Calculations on a sheet of Ta3CSe3 with HSE06 hybrid DFT yield a valence band maximum below the vacuum level of 4.88 eV. Calculations on Nb substituting for Mo in VMo2CrN4 (P-6m2) (1 in 8) with r2SCAN+rVV10 yield an electronic DOS in a window of about ±0.4 eV centered on the Fermi energy of 0.450 states/eV per atom. With r2SCAN+rVV10, we obtain for NbW3Ni4Ge4 (Pm) an enthalpy of formation of -0.17 eV/atom. Calculations on HfZr3Ta2W2Si4 (Pm) with BLYP yield an electronic DOS in a window of about ±0.4 eV centered on the Fermi energy of 0.315 states/eV per atom. Calculations on a LaNi2Ga(10-10) slab (P6_3/mmc) (t_film = 14.4 Å) with r2SCAN+rVV10 (remark: doubtful: it includes the strain energy of another functional's geometry) yield a γ_surf of 1.89 J m⁻². With r2SCAN meta-GGA, we obtain for an Ag8Sn(001) slab (I4/mmm) (t_film = 4.1 Å) (remark: doubtful) an electron work function of 4.21 eV. Calculations on the point defect Pb_Al (site 1 of 3) in Ga3Al3As5Sb (Pm) (1 in every 12 substituted) with r2SCAN meta-GGA yield a calculated maximum bandgap in the neighbourhood of the Fermi energy of 0.545 eV and a calculated HOMO-LUMO energy gap ΔE_HL of 0.000 eV. With PET-OMat-S (machine-learned potential), we obtain for a SnBiSe3(010) slab (P2_1/m) (t_film = 8.1 Å) a γ_surf of 0.20 J m⁻².